Calculated properties

Within r2SCAN+SOC, the (110) surface of MoIr [P4/mmm] (7.7 Å film) is found to have a work function Φ of 4.69 eV.
Within PBEsol, a neutral selenium monovacancy (V_Se) (next to 2 Hf and 1 Ta) in a sheet of HfZrTa2Se8 (36-atom simulation cell) (remark: doubtful) is found to have a work function Φ of 4.93 eV.
hexagonal Sr2NiCu(10-10) surface [P6_3/mmc, no. 194] (d_slab = 3.6 Å) was studied in HSE06, where its work function Φ equals 3.20 eV.
Within PBEsol, tetragonal Y4N3(100) surface [I4/mmm, no. 139] (d_slab = 4.9 Å) is found to have a work function Φ of 2.31 eV.
Within HSE06, tetragonal Zr2FeIn(110) surface [P4/mmm, no. 123] (d_slab = 8.9 Å) (remark: doubtful) is found to have a work function Φ of 4.01 eV.
Within r2SCAN+rVV10, tetragonal Ti4FeNi(110) surface [P4/mmm, no. 123] (d_slab = 8.4 Å) is found to have a work function Φ of 4.19 eV.
tetragonal CaFeC(101) surface [P4/nmm, no. 129] (d_slab = 12.6 Å) was studied in r2SCAN, where its work function Φ equals 3.79 eV.
Within r2SCAN, the (001) surface of CmAs [Fm-3m] (14.5 Å film) is found to have a work function Φ of 3.90 eV.
Within LDA, rhombohedral La2CoSi(11-20) surface [R3m, no. 160] (d_slab = 4.0 Å) is found to have a work function Φ of 3.29 eV.
Within HSEsol, hexagonal TaCo3(0001) surface [P6_3/mmc, no. 194] (d_slab = 8.2 Å) is found to have a work function Φ of 4.75 eV.
rhombohedral Co3Ni(11-20) surface [R-3m, no. 166] (d_slab = 7.3 Å) was studied in HSE03, where its work function Φ equals 4.29 eV.
tetragonal Mg2Ru2Sn(100) surface [P4/mbm, no. 127] (d_slab = 6.6 Å) was studied in r2SCAN+SOC, where its work function Φ equals 3.89 eV.
Within LDA, tetragonal Ag7Cu3(110) surface [P4mm, no. 99] (d_slab = 4.0 Å) is found to have a work function Φ of 4.82 eV.
Within r2SCAN, hexagonal CoV(10-10) surface [P6_3/mmc, no. 194] (d_slab = 12.2 Å) (remark: doubtful) is found to have a work function Φ of 4.29 eV.
A slab cut parallel to the (110) plane of MgYAuAg (thickness ~7 Å, Hg replacing the outermost Ag atoms) was studied in TM, where its work function Φ equals 3.59 eV.
Within PBEsol, tetragonal Ti3Nb2C2N3(001) surface [I4/mmm, no. 139] (d_slab = 10.8 Å) (remark: doubtful) is found to have a work function Φ of 4.03 eV.